First-principles data

Mo4W5Ir3Pt3Al9 (P1) was studied in GGA-PBEsol, where its energy of mixing from Mo3IrPtAl3 and W3IrPtAl3 in the P3 structure equals -0.534 meV/atom.